Simulation summary

## near-interface C_O in an a-SiO2/a-InGaZnO4 stack, a-InGaZnO4 side of interface 2, d = 6.7 Å
HISS results
remark: one site in one model; one charge is only metastable; includes a wider rearrangement of the stack; an unsure charge correction; its depth differs with its charge; the same calculation in HSE06 missed its lab check
Fermi level above the amorphous InGaZnO4 VBM at which charge states +6 and +5 have equal formation energy: 5.46 eV

## V_O with added S near the a-Al2O3/a-InGaZnO4 interface, a-InGaZnO4 side of interface 1, d = 0.2 Å
r²SCAN results
remark: one site in one model; a metastable level in HSE06; the glass itself may hold the carrier; its depth differs with its charge; the same calculation in HSE06 missed its lab check
Fermi level above the amorphous InGaZnO4 VBM at which charge states +3 and +2 have equal formation energy: 0.43 eV